Computed values

Crystal & Space group & Functional & Energy of mixing from CdZn3Se3Te and CdZn3S3Te in the Pmm2 structure [meV/atom] \\
\hline
Zn$_{3}$CdSeS$_{2}$Te & Pmm2, orthorhombic & Stillinger-Weber (force field) & 1.153 \\